We ran MACE-MPA-0 (machine-learned potential) on a neutral Nb vacancy in cubic TiNbRu₂ [Fm3̄m] (32-atom simulation cell, with respect to the elemental phases) and found that its E_form is 1.57 eV. We ran LDA on the (101) facet of tetragonal Ta₂Si (ditantalum silicide) [I4/mcm] (3.9 Å thick film) and found that its work function Φ is 4.20 eV. We ran PBE on the (101̄0) facet of trigonal Cu₂Al₃ [P3̄m1] (7.2 Å thick film) and found that its work function Φ is 4.39 eV. When monoclinic ordered Hf₀.₅Ti₀.₅Cl₄ [P2] is calculated with optB88-vdW, the Hill-averaged shear modulus GH is 9.71 GPa, the Young's modulus (Voigt–Reuss–Hill average) is 24.67 GPa, the frequency of the highest optical mode at Γ in the computed cell is 446.2 cm⁻¹ and the mixing enthalpy with respect to P2/c HfCl₄ and P2/c TiCl₄ is -0.599 meV/atom. When the (001) surface of Pd [Fm-3m] (9.8 Å film) is calculated with PBE, the average DOS within approximately ±0.2 eV of the Fermi level is 2.077 states/eV per atom. We ran PBEsol on orthorhombic SnGe₂SiO₈ [Cmm2] and found that its lattice parameter a is 6.243 Å, its b-axis length is 6.354 Å and its lattice constant c is 5.851 Å. When the (001) facet of cubic MnS (manganese monosulfide) [Fm3̄m] (14.9 Å thick film) is calculated with LDA (remark: not the ground state), the magnetic moment is 1.90 μB per atom. When the (001) facet of orthorhombic TiCoSi [Pnma] (3.4 Å thick film) is calculated with rev-vdW-DF2, the average DOS within approximately ±0.2 eV of the Fermi level is 1.171 states/eV per atom. We ran MACE-MPA-0 (machine-learned potential) on the (001) facet of orthorhombic W₂MoSi₆ [Fmmm] (13.6 Å thick film) and found that its surface energy σ is 1.95 J/m^2. We ran LDA on a two-dimensional structure of monoclinic HfPtS₂Se₂ [Pm] (1 layer thick) (remark: doubtful: it includes the strain energy of another functional's geometry) and found that its ΔEf is -0.86 eV per atom. We ran r²SCAN on the (112̄0) facet of rhombohedral Si₂CGe [R3m] (8.4 Å thick film) and found that its average DOS within approximately ±0.2 eV of the Fermi level is 0.261 states/eV per atom. When the (110) facet of 3C-carborundum (H-terminated 4.6 Å slab) is calculated with PBEsol, the valence band maximum below the vacuum level is 5.16 eV. We ran r²SCAN on Au substituting for Zn in Cu2ZnGeTe4 [I-4] (1 in 5) and found that its lattice parameter a is 6.024 Å, its average bond length at the dopant site (4 nearest neighbors) is 2.689 Å and its change in average atomic volume is 0.034 %. When the (001) facet of karrooite (magnesium dititanate) (5.0 Å thick film) is calculated with PBE, the valence band maximum below the vacuum level is 6.03 eV. We ran LDA on the (100) facet of orthorhombic Ti₂Ni₂GeSi [Pmn2₁] (5.5 Å thick film) and found that its mean NN distance is 2.352 Å, its distance between the top and bottom atomic planes of the slab is 4.165 Å and its minimum atomic pair distance r_min is 2.218 Å. We ran optB88-vdW on the (010) surface of TaNbAsP [Imm2] (5.1 Å film) and found that its work function Φ is 4.31 eV.